Computed values

[r²SCAN] tungsten disilicide (I4/mmm, tetragonal), 1/2[1-11](110) slip, between atomic planes 2.26 Å apart, under 2% tensile biaxial strain in the plane: length of the slip vector, b = 4.605 angstrom